DFT results

hexagonal MnCN₂ in P6̄m2, #187, constrained to the FeCN₂ lattice | PBEsol+DMFT | largest long-lived d-shell local moment in the paramagnetic state 4.592 μB | largest instantaneous d-shell moment m_inst 4.637 μB
tetragonal CrFe₂Pd₂ in I4/mmm, #139, at a pressure of 3 GPa | PBEsol+DMFT | largest long-lived d-shell local moment in the paramagnetic state 2.300 μB | largest instantaneous d-shell moment m_inst 2.860 μB
VReAs in P4/nmm | PBEsol+DMFT | largest long-lived d-shell local moment in the paramagnetic state 0.124 μB | largest instantaneous d-shell moment m_inst 1.792 μB | QP mass enhancement 1.087
1T-NbTe₂ | PBEsol+DMFT | largest long-lived d-shell local moment in the paramagnetic state 0.216 μB | largest instantaneous d-shell moment m_inst 1.784 μB | QP mass enhancement 1.164
ZrPd8 in I4/mmm | PBEsol+DMFT | largest long-lived d-shell local moment in the paramagnetic state 0.044 μB | largest instantaneous d-shell moment m_inst 0.700 μB | QP mass enhancement 1.080
tetragonal FeS in P4/nmm, #129, -2% axial strain in the [100] direction | PBEsol+DMFT | largest long-lived d-shell local moment in the paramagnetic state 0.247 μB | largest instantaneous d-shell moment m_inst 1.797 μB | QP mass enhancement 1.440
tetragonal CaFeO₄ in I4̄, #82, constrained to the CaRuO₄ lattice | PBEsol+DMFT | largest long-lived d-shell local moment in the paramagnetic state 1.580 μB | largest instantaneous d-shell moment m_inst 2.196 μB
trigonal TiSnSe₄ in P3̄m1, #164 | PBEsol+DMFT | largest long-lived d-shell local moment in the paramagnetic state 0.023 μB | largest instantaneous d-shell moment m_inst 1.444 μB
RuPd2PtGe2 in P-4m2 | PBEsol+DMFT | largest long-lived d-shell local moment in the paramagnetic state 0.228 μB | largest instantaneous d-shell moment m_inst 1.487 μB | QP mass enhancement 1.152
Mn3HgTe4 in P1, +3% uniaxial strain along [010], other dimensions held | PBEsol+DMFT | largest long-lived d-shell local moment in the paramagnetic state 4.824 μB | largest instantaneous d-shell moment m_inst 4.842 μB
orthorhombic TiWPtAl₃ in Amm2, #38 | PBEsol+DMFT | largest long-lived d-shell local moment in the paramagnetic state 0.109 μB | largest instantaneous d-shell moment m_inst 1.603 μB | QP mass enhancement 1.079
cubic NiLi₇ in Fm3̄m, #225 | PBEsol+DMFT | largest long-lived d-shell local moment in the paramagnetic state 0.189 μB | largest instantaneous d-shell moment m_inst 0.945 μB | QP mass enhancement 1.267
rhombohedral Hf₂TaTi₃N₆ in R32, #155 | PBEsol+DMFT | largest long-lived d-shell local moment in the paramagnetic state 0.096 μB | largest instantaneous d-shell moment m_inst 1.415 μB | QP mass enhancement 1.113
cubic TiCo₂Ge in Fm3̄m, #225, +1% (110) biaxial strain | PBEsol+DMFT | largest long-lived d-shell local moment in the paramagnetic state 0.509 μB | largest instantaneous d-shell moment m_inst 1.444 μB | QP mass enhancement 1.926
tetragonal Y₄NbV₃Si₄ in I4̄2m, #121 | PBEsol+DMFT | largest long-lived d-shell local moment in the paramagnetic state 0.334 μB | largest instantaneous d-shell moment m_inst 1.930 μB | QP mass enhancement 1.120
TaCr2 in Fd-3m, +0.75% biaxial strain in the (111) plane | PBEsol+DMFT | largest long-lived d-shell local moment in the paramagnetic state 0.207 μB | largest instantaneous d-shell moment m_inst 1.981 μB | QP mass enhancement 1.224